Simulation summary

Crystal & Case & Theory & Remark & Result \\
\hline
amorphous InGaZnO$_4$ quenched at 3 K/ps & Zn atom (neighbours O at 1.90, 1.94, 1.98 and 2.06 Å; nearest metal Ga at 2.74 Å; 2.34 Å from the defect) at interstitial H (charge +1; as a hydroxyl; nearest metals Zn at 2.3 Å, Zn at 2.4 Å, Zn at 2.5 Å, Ga at 2.6 Å and In at 2.9 Å) & LAK ΔSCF on r2SCAN geometries & not checked against measurements; a learned potential made the glass; includes a lasting rearrangement of the glass; without the cell's charged background, about 0.2 eV higher per unit of positive charge & core-level Zn 2p binding-energy shift (relative to its element's mean in the defect-free film) 0.43 eV \\
Ga vacancy with added 2 H near the interface of Si3N4 on the polar faces of Al0.25Ga0.75N & cation-polar (0001) Al$_{0.25}$Ga$_{0.75}$N/Si$_3$N$_4$ interface #1, site 3.2 Å into Al$_{0.25}$Ga$_{0.75}$N & HISS & one site in one model; the same calculation in HSE06 missed its lab check & transition level above valence band of Al0.25Ga0.75N (+2/+1) 0.80 eV; transition level above valence band of Al0.25Ga0.75N (+1/0) 0.61 eV; transition level above valence band of Al0.25Ga0.75N (0/-1) 1.99 eV \\